{"formula": "the aqueous cleavage of the Si-N bond of Si(NH2)(OH)2-NH2 (a cluster model of silicon nitride) by HF with H3O⁺", "case": "3 further explicit waters, etchant at 1 mol/L, its parts already together, associative path", "xc": "LC-ωPBE-D3(BJ)/SMD//B3LYP-D4", "remark": "this method missed its lab check", "G(reactant complex) − G(separated reactants) at 25 °C [kJ/mol]": -23.4, "G(TS1) − G(separated reactants) for Si–O formation at 25 °C [kJ/mol]": -10.6, "free energy of intermediate 1 (adduct) at 25 °C with respect to the separated reactants [kJ/mol]": -40.8, "relative Gibbs energy of TS2 (2 H transfers, 25 °C, separated reactants = 0) [kJ/mol]": -31.6, "relative Gibbs energy of the adduct INT2 (25 °C, separated reactants as zero) [kJ/mol]": -90.7, "Gibbs free energy of the third transition state (Si–F bond formation with 3 H transfers) relative to the separated reactants at 25 °C [kJ/mol]": -45.3}